{"compound": "GaP (F-43m) with Mg on 1.56% of the Ga sites (3.9×10²⁰ cm⁻³)", "system": "periodic array of neutral dopants, at the undoped r2SCAN lattice, site symmetry -43m", "method": "r²SCAN", "remark": "not checked against measurements", "mean NN distance d_NN of Mg [angstrom]": 2.456, "Mg offset from the regular lattice position [angstrom]": 0.00, "average nearest-neighbor distance of the replaced atom in the undoped crystal [angstrom]": 2.361}